Calculated properties

compound  case  functional  remark  change in transition-state energy from the clean surface, with both energies relative to the gas [eV]
reaction Ru(CH2CHCHCH2)(PhEt)* → Ru(CH2CHCHCH2)* + PhEt* on Ru(0001) precovered with 1.3 PhEt per nm²  1.59 nm² cell, PhEt: ethylbenzene  r2SCAN+rVV10//rev-vdW-DF2  the same calculation in rev-vdW-DF2 missed its lab check on clean surfaces' barriers; the clean surface was searched harder than the layer; an earlier saddle may be higher  0.92
the reaction NH3* + Cl* → NH2* + HCl* on Mo(110) precovered with 5.3 Cl per nm²  1.12 nm² cell  rev-vdW-DF2  this method missed its lab check on clean surfaces' barriers; the clean surface's value is doubtful  0.52